Computed values

## polar o-phase (Pca21) Hf0.5Zr0.5O2 (001) layer between two grounded Si-terminated CoSi2 (001) contacts, 8 cation planes thick, ordered alloy, fluorite-type CoSi2 strained to fit the film, abrupt single-domain model, polarization counted from cubic fluorite, with 1/2 H added for each outermost cation at its top interface, polarized toward the top interface, at the interface that the polarization points toward
r²SCAN+rVV10 results
remark: not checked against measurements; the electrode is strained by up to 5.1%
areal density of contacts from the film's Hf to the electrode's Si: 15.1 per nm²
shortest length of contacts from the film's Hf to the electrode's Si: 2.85 Å
mean length of contacts from the film's Hf to the electrode's Si: 3.05 Å
areal density of contacts from the film's Zr to the electrode's Si: 15.1 per nm²
shortest length of contacts from the film's Zr to the electrode's Si: 2.90 Å
mean length of contacts from the film's Zr to the electrode's Si: 3.04 Å